DFT results

compound; case; theory; remark; result
a-SiO2 with a free-OH surface coverage of 1.4 groups/nm²; "etch step (*O)Si(OH)3 + H2O(g) → *OH + Si(OH)4(g) (H2O breaking the last Si-O back bond; once the site has reacted with 2 H2O), Si site with initial Si-O bond lengths of 1.62, 1.63, 1.63 and 1.64 Å, cleavage of the 1.64 Å bond, 1.45 nm² surface cell"; HSE06-D3(BJ)//r2SCAN+rVV10; "not checked against measurements; one patch of a glass that a learned potential made; one site of one small amorphous model; the surface is metastable, as it has a lower form"; "reactant adsorption energy (negative if bound) -1.25 eV; ΔE_rxn with reactants and products at infinite separation 0.86 eV; overall reaction energy at the best site identified (reactants and products both separated) 0.80 eV; reaction energy ΔE_r (free reactants to adsorbed products, desorption excluded) -0.29 eV; E_des of the gaseous product 1.15 eV"
ferroelectric orthorhombic HfO2; Sc-for-Hf substitution (ScHf), charge 0, spin 1/2, about C1 symmetry, nucleus: Hf with 7 O at 2.03 to 2.24 Å, 2.24 Å from the atom with the most spin; PBEsol on HSE06 geometries; "a lower, rearranged state exists; the electron may be partly the host's own"; atomic spin population (Voronoi partitioning) -0.007 electrons